Computed values

| compound | symmetry | system | functional | remark | result |
|---|---|---|---|---|---|
| bixbyite In2O3 | Ia-3 | C on O's site next to F on O's site, charge +1 | r2SCAN | - | Bader charge on a single In atom at 1.8 Å from the defect centre 1.71 e; Bader charge on a single In atom at 1.9 Å from the defect centre 1.72 e; q_Bader(O) at 2.5 Å from the defect centre (mean of 2 atoms, lower-valued of 2 distinct sets there) -1.28 e; Bader charge of one O atom 2.5 Å from the defect center (higher value of the 2 types at that distance) -1.15 e; Bader charge on a single In atom at 2.5 Å from the defect centre 1.95 e; Bader charge on a single O atom at 3.2 Å from the defect centre -1.27 e |
| zinc-blende InP | F-43m | interstitial In, charge +1 | r2SCAN | - | Bader charge on a single In atom at 0.0 Å from the defect centre 0.41 e; average Bader charge of 4 P atoms 2.7 Å from the defect center -0.84 e; average Bader charge of 6 In atoms 3.1 Å from the defect center 0.81 e; average Bader charge of 5 P atoms 4.9 Å from the defect center -0.81 e |
| clean amorphous InGaZnO4 | - | surface In atom (bonded to 4 O, and to N of the adsorbate; 1.1 Å below the adsorbate-free surface's top heavy atom) beside intact adsorbed Hf(NMe2)4, coverage 0.86 per nm² | r2SCAN on r2SCAN+rVV10 geometries | one small patch, and a learned potential made the glass; partly dissociated, with a bond stretched by over 18% | Bader atomic charge q(In) in the electronic ground state 1.82 e; Q_Bader of In (final state, incl. core-hole charge) 2.23 e |